Calculated properties

## W2Ti2SSe7 [Pm]
PBE+D3(BJ) results
volume: 20.1 Å³ per atom

## Si$_{4}$GeC$_{3}$ [P$\bar{4}$3m, no. 215], -0.5% uniaxial strain along [111]
GGA-PBE results
volume: 12.9 Å³ per atom

## ordered Sn$_{0.2}$Si$_{0.3}$Ge$_{0.5}$ [Cm, no. 8], -1.2% biaxial strain in the (100) plane
GGA-PBEsol results
volume: 23.6 Å³ per atom

## Ga$_{2}$Sc$_{2}$YN$_{5}$ [R$\bar{3}$m, no. 166]
MACE-MPA-0 (machine-learned potential) results
volume: 11.3 Å³ per atom